When the (11-20) surface of SrLaAsS in R3m (8.6 Å film) is calculated with HSE06, the ionization energy is 4.1 eV.
We ran MS1 on the (11-20) surface of KAuCl2 in P63/mmc (5.0 Å film) and found that its ionization energy is 6.3 eV.
When a (100)-oriented Cd₅Se₂Te₃ surface in Imm2 (4.5 Å film) is calculated with PBEsol, the ionization energy is 5.5 eV.
We ran HSE06 on a (100)-oriented surface of okayamalite (Ca₂B₂SiO₇) (10.6 Å film) and found that its ionization energy is 7.1 eV.